Task: estimate the DFT (PBEsol) result for monoclinic CdPb5Se6 (C2/m, no. 12).
Answer: lowest optical phonon frequency at Γ (imaginary shown as negative) 38.46 1/cm

Task: estimate the r2SCAN meta-GGA result for monoclinic Sr5MgS6 (C2/m, no. 12).
Answer: lowest optical phonon frequency at Γ (imaginary shown as negative) 88.56 1/cm